Calculated properties

According to DFT (r2SCAN), Sc2Sn5Ge (space group Amm2) (remark: doubtful: the cell and its end members may not have kept one structure) has an enthalpy of mixing ΔH_mix from the P63/mmc end members ScGe₃ and ScSn₃ of -27.74 meV atom⁻¹.